Relaxed structures from a DFT study of Mg on B's site next to O on N's site in BN (P63/mmc); at the measured lattice

They can include metastable forms, forms that only their symmetry keeps from distorting, and reference structures, such as a clean host or a free molecule. Many lattices were held, and may come from another functional. Learned potentials proposed many of the starting structures, and made any amorphous part.

A supercell with the defect (83 B, 1 Mg, 83 N and 1 O atoms, charge +1, net moment 1 μB), relaxed in HSE06:
168
Lattice="-8.764 6.5056 -6.661 -8.764 6.5056 6.661 8.764 6.5056 -6.661" pbc="T T T"
N -1.285 13.865 -11.7
B -6.258 9.4 -8.336
B -3.755 9.396 -8.323
B -1.252 9.395 -8.324
B 1.253 9.395 -8.323
B 3.756 9.399 -8.333
N -5.008 10.119 -8.321
N -2.504 10.118 -8.328
N 0.001 10.118 -8.333
N 2.505 10.119 -8.324
B -5.006 11.566 -8.318
B -2.502 11.565 -8.326
B -0.002 11.565 -8.324
N -6.259 12.289 -8.314
N -3.755 12.287 -8.321
N -1.251 12.286 -8.319
B -6.256 13.733 -8.32
B -3.753 13.732 -8.32
B -1.252 13.731 -8.325
N -5.006 14.456 -8.315
N -2.503 14.455 -8.321
B -5.001 15.899 -8.324
N -6.258 16.625 -8.344
O -8.597 17.992 -5.152
N -3.734 5.067 -4.978
N -1.246 5.075 -5
N 1.243 5.082 -4.985
N 6.15 5.056 -5.044
B -7.436 5.765 -4.993
B -4.971 5.792 -4.96
B -2.49 5.797 -4.994
B -0.003 5.804 -4.997
B 2.481 5.814 -4.961
N -7.52 7.205 -4.976
N -5.003 7.234 -4.978
N -2.501 7.242 -4.999
N -0.004 7.249 -5
N 2.49 7.259 -4.969
B -6.259 7.949 -4.974
B -3.75 7.962 -4.996
B -1.252 7.969 -5.007
B 1.243 7.978 -4.993
N -6.26 9.395 -4.977
N -3.753 9.405 -5.004
N -1.251 9.414 -5.011
N 1.247 9.424 -5.001
N 3.745 9.436 -4.967
B -7.505 10.133 -4.958
B -5.005 10.12 -4.995
B -2.502 10.13 -5.013
B -0.002 10.14 -5.012
B 2.496 10.151 -4.993
N -10.011 11.592 -4.959
N -7.505 11.577 -4.973
N -5 11.565 -4.998
N -2.498 11.576 -5.007
N 0.002 11.586 -5.007
B -8.756 12.303 -4.965
B -6.248 12.288 -4.985
B -3.75 12.292 -5.008
B -1.248 12.303 -5.019
N -6.239 13.731 -4.975
N -3.742 13.737 -5.003
N -1.244 13.748 -5.007
N -8.751 13.752 -4.966
B -7.485 14.443 -4.955
B -9.998 14.485 -4.964
B -4.988 14.455 -4.987
B -2.494 14.467 -5.009
N -9.983 15.949 -4.972
N -4.979 15.901 -4.977
B -8.694 16.595 -4.992
B -6.216 16.616 -4.955
N -6.212 5.054 -4.942
N 3.723 5.087 -4.933
B 4.962 5.822 -4.924
N 4.98 7.271 -4.906
B -8.77 7.973 -4.933
B 3.735 7.99 -4.943
B 6.226 8.011 -4.923
N -8.759 9.421 -4.923
B -10.018 10.148 -4.936
N -7.467 15.888 -4.942
B -2.531 11.55 -1.779
B 0.027 11.551 -1.784
B -1.252 13.767 -1.784
B -2.505 2.904 -1.704
B 0.002 2.905 -1.705
N -3.755 3.616 -1.674
N -1.251 3.617 -1.689
N 1.253 3.617 -1.675
B -6.26 5.059 -1.661
B -3.757 5.063 -1.662
B -1.251 5.066 -1.669
B 1.254 5.064 -1.662
N -7.512 5.781 -1.672
N -5.008 5.783 -1.659
N -2.504 5.785 -1.662
N 0.001 5.786 -1.662
B -7.514 7.227 -1.664
B -5.011 7.227 -1.663
B -2.506 7.229 -1.675
B 0.002 7.229 -1.674
N -8.764 7.949 -1.665
N -6.261 7.95 -1.664
N -3.757 7.951 -1.676
N -1.252 7.953 -1.688
N 1.254 7.952 -1.672
B -11.266 9.394 -1.655
B -8.765 9.395 -1.657
B -6.264 9.394 -1.667
B -3.765 9.391 -1.704
B -1.253 9.389 -1.732
B 1.263 9.39 -1.701
N -12.518 10.118 -1.654
N -10.015 10.118 -1.651
N -7.512 10.118 -1.657
N -5.009 10.119 -1.688
N -2.506 10.119 -1.744
N 0.002 10.119 -1.735
B -15.011 11.561 -1.702
B -12.515 11.563 -1.659
B -7.514 11.563 -1.658
B -5.018 11.561 -1.702
N -13.77 12.287 -1.673
N -11.267 12.287 -1.652
N -8.764 12.287 -1.652
N -6.26 12.287 -1.673
N -3.758 12.288 -1.745
N -1.251 12.289 -1.682
B -13.768 13.734 -1.675
B -11.267 13.732 -1.656
B -8.764 13.732 -1.655
B -6.262 13.733 -1.672
B -3.763 13.739 -1.733
N -15.024 14.457 -1.69
N -12.52 14.455 -1.661
N -10.015 14.455 -1.658
N -7.511 14.455 -1.66
N -5.006 14.456 -1.688
N -2.504 14.46 -1.747
B -10.015 11.563 -1.65
Mg -1.242 12.31 0.443
N -2.522 2.947 1.732
B -3.771 3.661 1.705
N -6.261 5.09 1.661
N -3.757 5.103 1.687
B -7.51 5.808 1.651
B -5.009 5.816 1.673
B -2.498 5.815 1.695
N -7.508 7.252 1.655
N -5.004 7.258 1.677
N -2.489 7.264 1.694
B -8.758 7.971 1.651
B -6.257 7.977 1.671
B -3.751 7.974 1.7
N -11.253 9.406 1.66
N -8.758 9.414 1.658
N -6.259 9.421 1.685
N -3.755 9.417 1.732
B -12.497 10.127 1.674
B -10.006 10.136 1.657
B -7.511 10.143 1.671
B -5.013 10.146 1.716
B -2.506 10.145 1.727
N -7.51 5.783 4.925
B -7.504 7.235 4.927
N -8.763 7.955 4.914
